DFT results

At the PBEsol level, MgLa2Zn4In3 [C222] shows an electronic DOS in a window of about ±0.4 eV centered on the Fermi energy of 0.399 states/eV per atom.

At the r2SCAN level, CuBa₂Ge₃ [Fmmm, no. 69] shows an electronic DOS in a window of about ±0.4 eV centered on the Fermi energy of 0.300 states/eV per atom.

At the HSE06 level, As substituting for Cu in PtCu3 [Pm-3m] (1 in 24) shows an electronic DOS in a window of about ±0.4 eV centered on the Fermi energy of 0.202 states/eV per atom.

According to OFR2, a substitutional Bi impurity at the Ti site (Bi_Ti) in Ti₄HfN₄ [I4/m, no. 87] (1 in 16) has an electronic DOS in a window of about ±0.4 eV centered on the Fermi energy of 0.467 states/eV per atom.

According to r2SCAN, Ru substituting for Co (site 4 of 7) in Co7Ni2Cu [P3m1] (4.76% Ru) has an electronic DOS in a window of about ±0.4 eV centered on the Fermi energy of 0.771 states/eV per atom, a DOS spin polarization near E_F of -57.39 %, a total spin moment m_s of the cell of 41.31 Bohr magnetons and a largest on-site spin moment of 1.936 Bohr magnetons.

According to HSE06, a neutral N interstitial in Sc3AgIn2 [P4/mmm] (24-atom cell) has an electronic DOS in a window of about ±0.4 eV centered on the Fermi energy of 0.485 states/eV per atom.

At the vdW-DF2 level, CuRh₅Sc₂B₂ [P4/mbm, no. 127] shows an electronic DOS in a window of about ±0.4 eV centered on the Fermi energy of 0.494 states/eV per atom.

At the LDA level, a substitutional Tl impurity at the Al site (Tl_Al) in AlTi₃C [R3̄m, no. 166] (1 in 7) shows an electronic DOS in a window of about ±0.4 eV centered on the Fermi energy of 0.707 states/eV per atom.

At the AM05 level, SnCoTi [P6₃/mmc, no. 194] shows an electronic DOS in a window of about ±0.4 eV centered on the Fermi energy of 0.920 states/eV per atom.

At the rVV10 level, a substitutional Ru impurity at the Fe site (Ru_Fe) (10-fold site) in Fe₂Te [P3̄m1, no. 164] (1 in 16) shows an electronic DOS in a window of about ±0.4 eV centered on the Fermi energy of 0.905 states/eV per atom, a DOS spin polarization near E_F of -18.57 %, a total spin moment m_s of the cell of 27.32 Bohr magnetons and a largest on-site spin moment of 2.313 Bohr magnetons.

According to LDA, a substitutional Zr impurity at the Ta site (Zr_Ta) in Mo₂W₄VTa [P4̄m2, no. 115] (1 in 4) has an electronic DOS in a window of about ±0.4 eV centered on the Fermi energy of 0.498 states/eV per atom.

According to TM, Pt₇HfCa₂P₃ [F222, no. 22] has an electronic DOS in a window of about ±0.4 eV centered on the Fermi energy of 0.334 states/eV per atom.

At the r2SCAN+SOC level, the neutral In vacancy (V_In) (next to 2 Al and 10 In) in AlIn₇ [Fm3̄m, no. 225] (32-atom cell) (remark: doubtful) shows an electronic DOS in a window of about ±0.4 eV centered on the Fermi energy of 0.520 states/eV per atom.

At the r2SCAN level, BiInAg [F4̄3m, no. 216] shows an electronic DOS in a window of about ±0.4 eV centered on the Fermi energy of 0.514 states/eV per atom.

At the r2SCAN level, a substitutional Y impurity at the Zr site (Y_Zr) in InZrSb₂ [Amm2, no. 38] (1 in 6) shows an electronic DOS in a window of about ±0.4 eV centered on the Fermi energy of 0.360 states/eV per atom.

At the optPBE-vdW level, the neutral La vacancy (V_La) in GaZn₇La₂ [P4̄m2, no. 115] (30-atom cell) shows an electronic DOS in a window of about ±0.4 eV centered on the Fermi energy of 0.557 states/eV per atom.